At the BLYP level, C11b Cr2Al (No. 139) shows an electronic density of states near the Fermi level (within about 0.4 eV) of 0.781 states/eV per atom.
At the r²SCAN+D3(BJ) level, HfTaS2Se2 (P3m1) shows an electronic density of states near the Fermi level (within about 0.4 eV) of 0.337 states/eV per atom.
At the GGA-PBEsol level, Ni5SnGe (No. 123) (remark: doubtful: the average over energy may be far from the value at the Fermi level itself, and can even change the other way) shows an electronic density of states near the Fermi level (within about 0.4 eV) of 0.463 states/eV per atom.
According to HISS, V_Al⁰ in Mo2Al (No. 164) (periodic cell with 27 atoms) has an electronic density of states near the Fermi level (within about 0.4 eV) of 0.365 states/eV per atom.
At the r²SCAN+D3(BJ) level, 1T-niobium(IV) sulfide shows an electronic density of states near the Fermi level (within about 0.4 eV) of 0.518 states/eV per atom.
According to optB88-vdW, a neutral Al-on-Ti antisite (next to 2 Al and 10 Ti) in Ti7Al (Fm-3m) (32-atom cell) has an electronic density of states near the Fermi level (within about 0.4 eV) of 1.476 states/eV per atom.
According to GGA-PBEsol, Ta_Hf in ordered Hf0.5Zr1.5C (No. 164) (with 25% tantalum) has an electronic density of states near the Fermi level (within about 0.4 eV) of 0.802 states/eV per atom.
At the GGA-PBEsol level, Ta_Sc in ScVFe4 (No. 216) (1 of 4 replaced) (remark: doubtful) shows an electronic density of states near the Fermi level (within about 0.4 eV) of 1.260 states/eV per atom, a spin polarisation in the vicinity of the Fermi level of -15.21 %, a net magnetic moment of the simulation cell (spin only) of 15.21 μB and a largest atomic spin magnetic moment of 1.494 μB.
At the TASK level, Pt_In⁰ in WPt9In2 (No. 123) (periodic cell with 24 atoms) shows an electronic density of states near the Fermi level (within about 0.4 eV) of 0.595 states/eV per atom.
According to GGA-PBEsol, HfZr6N7 (No. 12) has an electronic density of states near the Fermi level (within about 0.4 eV) of 0.306 states/eV per atom.
At the HSE level, V_Ga⁰ (site 1 of 4) in Ti3Ga5 (No. 47) (periodic cell with 32 atoms) shows an electronic density of states near the Fermi level (within about 0.4 eV) of 0.390 states/eV per atom.
At the HISS level, Mg_Ti in TiAl2 (No. 141) (with 12.5% magnesium) shows an electronic density of states near the Fermi level (within about 0.4 eV) of 0.298 states/eV per atom.